Calculated properties

Within r²SCAN+U, BiWO4 (P21/c) is found to have a volume of 13.7 Å³/atom.